[r²SCAN on r²SCAN+rVV10 geometries] silanol-terminated SiO2 (α-cristobalite, (101) face) with 4.9 single ≡Si–OH sites per nm², Zr atom (bonded to 4 F, and to 2 O of the surface) of intact adsorbed ZrF4, θ = 0.61 nm⁻²: Bader charge on Zr in the ground state = 2.79 e, Zr Bader charge (core-hole state, incl. hole charge) = 2.96 e, screening electrons gained by the adsorbate with the core hole (Bader count, which overstates charge transfer) = 0.20
[rev-vdW-DF2] monolayer α-In2Se3 (tetrahedral side down) atop monolayer α-In2Se3 (tetrahedral side up) in the AcBbA BcCaB arrangement, biaxial strain of +2%, stacking sequence read from the bottom up, capital letters denote anions (remark: not checked against measurements; a layer's own planes slip at some shifts, so it may keep its form only by symmetry): Ev vs. top-surface vacuum level = -6.569 eV, E_CBM w.r.t. the vacuum above the top surface = -6.150 eV